Computed values

5-layer stack of WS2 in AbA CaC BcB CaC AcA stacking, bottom-up stacking notation, uppercase anions by HSE06 on r²SCAN+rVV10 geometries (remark: not checked against measurements) → K-valley conduction band edge E$_c$ relative to the vacuum level on the upper side -3.853 eV, share of the CBM partial charge density in layer 1 from the bottom 0.00 %, share of the CBM partial charge density in layer 2 from the bottom 0.00 %, share of the CBM partial charge density in layer 3 from the bottom 100 %, share of the CBM partial charge density in layer 4 from the bottom 0.00 %, share of the CBM partial charge density in layer 5 from the bottom 0.00 %
MoS$_2$ (5 ML, layer sequence AbA BaB AbA BaB AbA), bottom-up stacking notation, uppercase anions by HSE06 on r²SCAN+rVV10 geometries (remark: not checked against measurements) → K-valley conduction band edge E$_c$ relative to the vacuum level on the upper side -4.219 eV, share of the CBM partial charge density in layer 1 from the bottom 0.00 %, share of the CBM partial charge density in layer 2 from the bottom 33 %, share of the CBM partial charge density in layer 3 from the bottom 33 %, share of the CBM partial charge density in layer 4 from the bottom 33 %, share of the CBM partial charge density in layer 5 from the bottom 0.00 %
5L WSe$_2$ (AbA/BcB/AbA/BcB/AbA), bottom-up stacking notation, uppercase anions by rev-vdW-DF2 with spin-orbit coupling (remark: not checked against measurements) → E$_{CBM}$ at wave vector 0.56 × ΓK w.r.t. the vacuum above the top surface -4.093 eV, share of the CBM partial charge density in layer 1 from the bottom 10 %, share of the CBM partial charge density in layer 2 from the bottom 21 %, share of the CBM partial charge density in layer 3 from the bottom 37 %, share of the CBM partial charge density in layer 4 from the bottom 21 %, share of the CBM partial charge density in layer 5 from the bottom 10 %
5-layer stack of H-MoTe2 in AbA BcB CaC AbA BcB stacking, bottom-up stacking notation, uppercase anions by HSE06 on r²SCAN+rVV10 geometries (remark: not checked against measurements) → E$_{CBM}$ at wave vector 0.60 × ΓK w.r.t. the vacuum above the top surface -3.930 eV, share of the CBM partial charge density in layer 1 from the bottom 28 %, share of the CBM partial charge density in layer 2 from the bottom 40 %, share of the CBM partial charge density in layer 3 from the bottom 23 %, share of the CBM partial charge density in layer 4 from the bottom 7 %, share of the CBM partial charge density in layer 5 from the bottom 1 %